Calculated properties

| Crystal | Space group | Case | Functional | Remark | Result | experiment |
|---|---|---|---|---|---|---|
| Hf7SiO16 | P1 | - | r2SCAN | - | density 9.46 g/cc; energy above the convex hull of competing phases 96 meV/atom; cohesive energy 7.56 eV/atom | - |
| Hf<sub>2</sub>MnIr | #225 | (331) face, spin polarisation off | r2SCAN | - | specific surface energy 2.8 J m⁻² | - |
| Li<sub>2</sub>Cu<sub>3</sub> | #139 | (101) face | r2SCAN | - | work function Φ 3.4 eV | - |
| rubidium hexachlorotechnetate(IV) | #225 | - | r2SCAN+rVV10 | - | largest atomic magnetic moment 2.06 μB; volume magnetization μ<sub>0M</sub> 0.00 T; energy change from FM to the most stable non-FM ordering -10 meV per magnetic atom | - |
| Y<sub>6</sub>C<sub>3</sub>Te<sub>2</sub> | #166 | - | r2SCAN | the magnetic order is undecided | net magnetization 0.0 Bohr magnetons per atom | - |
| MgHgTe<sub>2</sub> | #160 | temperature: 900, carriers: electrons, doping: 19 | r2SCAN | - | effective polar optical phonon energy 15 meV; longitudinal modulus M passed to AMSET 57 GPa | - |
| 2H delafossite YCuO<sub>2</sub> | - | - | r2SCAN+rVV10 | - | V/N 15 Å³ per atom | - |
| Zr<sub>2</sub>O(AsO<sub>4</sub>)<sub>2</sub> | #12 | - | r2SCAN | - | elastic shear modulus 41 GPa; elastic modulus 104 GPa | - |
| Cu<sub>6</sub>ZnAl<sub>3</sub> | #11 | - | r2SCAN, intrinsic part, bands filled at 300 K | - | σ<sub>SH</sub> (r2SCAN) 95 ħ/e S/cm | - |
| CuAu-ordered copper aluminum sulfide | - | - | r2SCAN | - | density 3.51 g/cc; energy above the convex hull of competing phases 13 meV/atom; cohesive energy 4.30 eV/atom | CuAlS2 (I-42d): density = 3.45 g/cm³ |
| LaMg<sub>6</sub>Sn<sub>2</sub> | #123 | - | r2SCAN | - | formation energy -0.3 eV/atom | - |
| magnesium germanium arsenide | #122 | - | PBEsol, with HSE06's band energies | - | hole momentum relaxation time 110 fs; hole mobility parallel to the c axis of a uniaxial crystal 890 cm²/(V s); mobility of holes along the most favourable axis, computed using full matrix elements 890 cm²/(V s); p-type Seebeck coefficient magnitude predicted by that model for 10¹⁸ carriers/cm³ 310 μV/K; hole density-of-states effective mass (HSE06 bands) 0.34 m_0; in-plane (basal) mobility of electrons in a uniaxial crystal 3600 cm²/(V s) | - |
| Na4Fe(P3O9)2·2H2O | P-1 | - | r2SCAN+U | - | bulk modulus B<sub>0</sub> 32 GPa | - |
| LaBiO<sub>3</sub> | #161 | temperature: 300 | HSE06 | - | HSE06 lattice thermal conductivity κ<sub>lat</sub> in the c direction at 300 K from the phonon Boltzmann equation 2.34 W m-1 K-1 | - |
| Ca<sub>3</sub>Bi<sub>2</sub>O | #55 | - | HSE06 | - | computed electronic band gap 0.0 eV | - |
| potassium aluminum tetrafluoride | #127 | - | HSE06 | - | computed electronic band gap 9.7 eV | - |
| antifluorite dimagnesium carbide | - | - | r2SCAN | - | computed minimum direct energy gap 1.96 eV | - |
| Mg<sub>2</sub>CdSe<sub>3</sub> | #9 | - | r2SCANh | without LO-TO splitting | maximum zone-center phonon frequency (no LO-TO splitting) 300 cm⁻¹ | - |
| KPr<sub>3</sub>Se<sub>4</sub> | #194 | - | r2SCAN+rVV10 | - | formation energy -2.1 eV/atom | - |
| La<sub>6</sub>OsO<sub>12</sub> | #148 | - | r2SCAN | - | formation energy -3.2 eV/atom | - |
| YCuIn<sub>2</sub> | #139 | - | r2SCAN | - | bulk resistivity at room temperature 16 micro-ohm cm | - |
| MgHgSn<sub>2</sub>P<sub>4</sub> | #82 | temperature: 300 | HSE06 | - | HSE06 lattice thermal conductivity κ<sub>lat</sub> in the c direction at 300 K from the phonon Boltzmann equation 5.14 W m-1 K-1 | - |
| SrCo<sub>2</sub>Ga<sub>3</sub> | #191 | - | r2SCAN | - | density 6.77 g/cc; energy above the convex hull of competing phases 170 meV/atom; cohesive energy 3.49 eV/atom; total density of states (TDOS) at E<sub>F</sub> 0.92 per eV per atom | - |
| Li<sub>2</sub>Zn<sub>3</sub>Ti<sub>6</sub>O<sub>16</sub> | #4 | - | HSE06 | - | computed minimum direct energy gap 4.75 eV; density 4.27 g/cc; energy above the convex hull of competing phases 0 meV/atom | - |
| CuV<sub>5</sub>O<sub>12</sub> | #5 | - | Boltzmann equation in r2SCAN+U | without scattering by spins | κ<sub>lat</sub> anisotropy ratio (max/min) at 300 K from BTE calculations using r2SCAN with a Hubbard U correction 1.60; lowest directional κ<sub>L</sub> at 300 K (r2SCAN+U, phonon BTE) 1.07 W m-1 K-1; mean phonon thermal conductivity κ<sub>ph</sub> at 300 K calculated using r2SCAN with a Hubbard U correction 1.30 W m-1 K-1 | - |
| Sr<sub>2</sub>InTaO<sub>6</sub> | #87 | - | r2SCAN | - | optical dielectric constant calculated with r2SCAN 4.11 | - |
| Al<sub>2</sub>GeTe | #122 | - | r2SCAN's bands fitted to HSE06's (with spin-orbit coupling) | - | electronic band gap used (HSE06 hybrid functional, spin-orbit effects included) 1.40 eV | - |
| CaCu<sub>9</sub>Ga<sub>4</sub> | #140 | - | r2SCAN | - | bulk modulus B<sub>0</sub> 117 GPa | - |
| Ag<sub>2</sub>HgGeTe<sub>2</sub>Se<sub>2</sub> | #5 | - | r2SCAN+rVV10 | - | density 6.61 g/cc; energy above the convex hull of competing phases 32 meV/atom; cohesive energy 2.85 eV/atom | - |
| MgCdSe2 | Pna21 | (110) surface | r2SCAN | - | VBM depth below vacuum 6.4 eV | - |
| CaCu2O3 | Cmmm | - | r2SCAN+U | - | formation energy -1.6 eV/atom | - |
| lanthanum monogermanide | #63 | (010) face | r2SCAN | - | work function Φ 2.3 eV | - |